First-principles data

| crystal | symmetry | functional | result |
|---|---|---|---|
| GeTi3O8 | #10 | DFT (r2SCAN) | shear modulus (Hill average) 126.1 GPa; Young's modulus (Hill average) 321.3 GPa; Poisson's ratio (Hill average) 0.274; longitudinal speed of sound in a polycrystal 9.309 km/s; transverse speed of sound in a polycrystal 5.193 km/s |
| LaY3Se6 | #43 | PET-OMAD-S (machine-learned potential) | shear modulus (Hill average) 18.36 GPa; Young's modulus (Hill average) 47.08 GPa; highest zone-centre vibration of the computed cell 237.9 cm⁻¹; energy of mixing from La2Se3 and Y2Se3 in the Fddd structure 20.89 meV/atom; Poisson's ratio (Hill average) 0.283; longitudinal speed of sound in a polycrystal 3.483 km/s |